crystal	space group	case	theory	result
NiBSb$_{2}$	P$\bar{1}$	-	r2SCAN+rVV10	average volume per atom 19 Å³ per atom
Ni$_{4}$CoAsTe$_{2}$	R$\bar{3}$m	-	r²SCAN	E$_{f}$ -0.1 eV atom⁻¹
Mn2TlAs2	I4/mmm	(001) surface	r²SCAN	E$_{vac}$ − E$_{F}$ 4.0 eV
TiSc$_{3}$N$_{4}$	Cmmm	-	r²SCAN	density 4.59 g/cm3; E$_{hull}$ (compound itself excluded from the hull) 3 meV per atom; cohesive energy per atom 6.61 eV atom⁻¹; Fermi-level density of states 0.18 per eV per atom